DFT results

[r2SCAN] wurtzite-type AlN with calcium substituted on 25% and silicon on 25% of the cation sites, stress-free, single Al₂₄Ca₁₂Si₁₂N₄₈ special quasirandom structure, collective polarization reversal through the hexagonal-BN-like intermediate (remark: the same calculation in r2SCAN+rVV10 missed its lab check; real films switch at far lower fields): homogeneous-switching coercive field from the path's steepest slope, forward = 49.7 MV/cm, theoretical intrinsic coercivity from the steepest slope of the polarization-reversal path, backward = 39.5 MV/cm